{"compound": "SnSi3", "space_group": "#44", "method": "HSE06", "calculated smallest valence-to-conduction band gap at the same k-point [eV]": 0.781}
{"compound": "HgP2", "space_group": "#96", "method": "TM", "calculated smallest valence-to-conduction band gap at the same k-point [eV]": 1.301}
{"compound": "AlGeO3(11-20)", "space_group": "#162", "system": "9.7 Å film", "method": "HSE06", "calculated smallest valence-to-conduction band gap at the same k-point [eV]": 4.014}
{"compound": "CdAs2(001)", "space_group": "#92", "system": "5.1 Å film", "method": "WC", "calculated smallest valence-to-conduction band gap at the same k-point [eV]": 1.468}
{"compound": "CsGeTaS5", "space_group": "P-1", "system": "(010) surface, 13.2 Å film", "method": "HSE06", "calculated smallest valence-to-conduction band gap at the same k-point [eV]": 2.092}
{"compound": "InAl2Sb3", "space_group": "Imm2", "system": "(010) surface, 13.3 Å film", "method": "LDA", "calculated smallest valence-to-conduction band gap at the same k-point [eV]": 1.034}
{"compound": "Ba2TaN3(001)", "space_group": "#15", "system": "6.6 Å film", "method": "HSE12s", "calculated smallest valence-to-conduction band gap at the same k-point [eV]": 2.529}
{"compound": "MgC2(100)", "space_group": "#136", "system": "15.7 Å film", "method": "vdW-DF3-opt1", "calculated smallest valence-to-conduction band gap at the same k-point [eV]": 2.542}
{"compound": "KInO2(11-20)", "space_group": "#194", "system": "5.0 Å film", "method": "r2SCAN+D4", "calculated smallest valence-to-conduction band gap at the same k-point [eV]": 2.273}
{"compound": "OsTlO3", "space_group": "#148", "method": "HSE12s+SOC", "calculated smallest valence-to-conduction band gap at the same k-point [eV]": 0.276}
{"compound": "Pb3SSeTe(100)", "space_group": "#12", "system": "19.5 Å film", "method": "HSE06", "calculated smallest valence-to-conduction band gap at the same k-point [eV]": 0.905}
{"compound": "RbCdInCl6(11-20)", "space_group": "#149", "system": "13.3 Å film", "method": "N12", "calculated smallest valence-to-conduction band gap at the same k-point [eV]": 3.205}
{"compound": "W2S3Te", "space_group": "#8", "system": "2D slab, 1 layer", "method": "r2SCAN+D3(BJ)", "calculated smallest valence-to-conduction band gap at the same k-point [eV]": 1.731}
{"compound": "KZnP", "space_group": "P63/mmc", "system": "(11-20) surface, 6.1 Å film", "method": "HISS", "calculated smallest valence-to-conduction band gap at the same k-point [eV]": 2.003}
{"compound": "KHgS(001)", "space_group": "#12", "system": "7.1 Å film", "method": "PBEsol", "calculated smallest valence-to-conduction band gap at the same k-point [eV]": 1.351}
{"compound": "Pb3Sn2Se2Te3", "space_group": "C2/m", "system": "(100) surface, 12.7 Å film", "method": "SCAN+rVV10", "calculated smallest valence-to-conduction band gap at the same k-point [eV]": 0.508}
{"compound": "Si2Te2I", "space_group": "#2", "system": "2D slab, 4 layers", "method": "HSE12", "calculated smallest valence-to-conduction band gap at the same k-point [eV]": 2.712}
{"compound": "K2NaI3(100)", "space_group": "#71", "system": "9.5 Å film", "method": "HSE06", "calculated smallest valence-to-conduction band gap at the same k-point [eV]": 4.298}
{"compound": "KP(100)", "space_group": "#19", "system": "12.0 Å film", "method": "HSE06", "remark": "doubtful: the gap is so narrow that the bands may be crossed or inverted", "calculated smallest valence-to-conduction band gap at the same k-point [eV]": 0.125}
{"compound": "ZrSnS3Se", "space_group": "#31", "system": "2D slab, 2 layers", "method": "HSE06+D3", "calculated smallest valence-to-conduction band gap at the same k-point [eV]": 1.625}
{"compound": "YSeO3F(010)", "space_group": "#11", "system": "3.5 Å film", "method": "HSE06", "calculated smallest valence-to-conduction band gap at the same k-point [eV]": 5.599}
{"compound": "Mg2SeTe(11-20)", "space_group": "#156", "system": "13.2 Å film", "method": "HSE06", "calculated smallest valence-to-conduction band gap at the same k-point [eV]": 3.199}
{"compound": "PbZrO3", "space_group": "P21/c", "system": "(100) surface, 13.9 Å film", "method": "HSE06", "calculated smallest valence-to-conduction band gap at the same k-point [eV]": 3.972}
{"compound": "ScIrO4(001)", "space_group": "#14", "system": "3.5 Å film", "method": "WC", "calculated smallest valence-to-conduction band gap at the same k-point [eV]": 0.452}
{"compound": "KLi2AsBr6(11-20)", "space_group": "#148", "system": "13.4 Å film", "method": "LDA", "calculated smallest valence-to-conduction band gap at the same k-point [eV]": 2.623}
{"compound": "KAgF6(11-20)", "space_group": "#166", "system": "7.7 Å film", "method": "HSEsol", "calculated smallest valence-to-conduction band gap at the same k-point [eV]": 3.733}
{"compound": "GaAl2AsSb2(010)", "space_group": "#8", "system": "6.4 Å film", "method": "HSE06", "calculated smallest valence-to-conduction band gap at the same k-point [eV]": 1.029}
{"compound": "GaAlSe3", "space_group": "C2/m", "method": "vdW-DF-C09", "calculated smallest valence-to-conduction band gap at the same k-point [eV]": 1.526}
{"compound": "LiCaBi(001)", "space_group": "#62", "system": "12.6 Å film", "method": "r²SCAN", "calculated smallest valence-to-conduction band gap at the same k-point [eV]": 0.949}
{"compound": "AcTlSe2(11-20)", "space_group": "#166", "system": "9.0 Å film", "method": "sX-LDA", "calculated smallest valence-to-conduction band gap at the same k-point [eV]": 2.098}
{"compound": "MgZn2N2(11-20)", "space_group": "#164", "system": "5.0 Å film", "method": "HISS", "calculated smallest valence-to-conduction band gap at the same k-point [eV]": 1.322}
{"compound": "In3AlN2As2(010)", "space_group": "#8", "system": "7.3 Å film", "method": "HSE06", "calculated smallest valence-to-conduction band gap at the same k-point [eV]": 0.727}